DFT results

* ruthenium (Ru) (#194), free-standing (10-10) nanofilm (thickness 3.05 nm), atomic layers: 26, termination: Ru (both surfaces), as-cut outer layer spacing: 0.78 Å: RPBE on rescaled r²SCAN geometries (remark: not checked against measurements) excess energy over the bulk crystal (0 K) 0.155 eV/atom, excess energy per nominal surface area (0 K) 2.74 J/m²
* low quartz (silica), point defect Sn_Si, overall spin moment 0 μB when the defect charge is 0, 1 μB when it is -1: r2SCAN (remark: the same atoms are lower as another defect; this method missed its lab check) transition level above valence band (0/-1) 5.22 eV, transition level below conduction band (0/-1) 1.39 eV
* otherwise H-passivated Si(110) surface, reaction Si3H8(g) → SiH(SiH3)2* + H* (dissociative adsorption) at two bonded surface atoms (bare Si and bare Si), 1.25 nm² surface cell: rev-vdW-DF2//r²SCAN+rVV10 (remark: not checked against measurements) adsorption energy before reaction (negative if bound) -0.61 eV, reaction energy (from the separated reactants to the product) -2.36 eV
* a-InGaZnO4 obtained at a quenching rate of 3 K ps⁻¹, Ga atom (bonded to 4 O; 3.54 Å from the defect) at an O vacancy (charge 0; the missing O was bonded to 1 In, 1 Ga and 2 Zn; nearest metals Ga at 1.6 Å, Zn at 1.9 Å, Zn at 2.5 Å, In at 2.5 Å and Ga at 3.5 Å): r2SCAN (remark: not checked against measurements; a learned potential made the glass; with the core hole its sign may differ) initial-state Ga 1s binding-energy shift (relative to its element's mean in the defect-free film) -0.24 eV, initial-state Ga 1s binding-energy shift (relative to the same atom without the defect) 0.04 eV
* SiHN(CH3)2 dissociation into N(CH3)2 and SiH on the Si-terminated (011) surface of PtSi (lattice axes b < a < c): r²SCAN+rVV10//rev-vdW-DF2 (remark: not checked against measurements) reaction energy (each species adsorbed separately) 0.18 eV
* amorphous HfO2 with 6.7×10¹⁴ OH/cm², pentakis(dimethylamido)tantalum adsorbed, 1.19 nm² supercell: transition-state theory on HSE06-D3(BJ)//r²SCAN+rVV10 (remark: not checked against measurements; a lower, reacted state exists; one patch of a glass that a learned potential made) Arrhenius activation energy of molecular desorption (250 °C) 1.35 eV, log10 of the rate constant of molecular desorption in s⁻¹ (150 °C) 4.1, log10 of the rate constant of molecular desorption in s⁻¹ (250 °C) 7.2, log10 of the rate constant of molecular desorption in s⁻¹ (350 °C) 9.3, log10 of the rate constant of molecular desorption in s⁻¹ (450 °C) 10.7
* CNH adsorbate on the silicon-terminated (112) face of tetragonal-phase WSi2: optB88-vdW//rev-vdW-DF2 (remark: the same calculation in rev-vdW-DF2 missed its lab check; the surface itself rearranges) formation energy (against CH4(g), NH3(g) and H2(g)) 1.88 eV
* H2S adsorbed on bare α-Al2O3(0001), coverage 0.73 per nm², reacted: split into SH (on Al) and H (on O), 1 S-H bond opened: ωB97M-V//r²SCAN+rVV10 (remark: not checked against measurements; other products may be lower) reactive adsorption energy from the gas (negative if exothermic) -1.57 eV